According to HSE06, IrSn2 [Fm-3m] (remark: doubtful: it includes the strain energy of another functional's geometry) has a ΔE_f of -0.37 eV per atom. At the MACE-MPA-0 (machine-learned potential) level, UCuGa [P63/mmc] shows a ΔE_f of -0.12 eV per atom.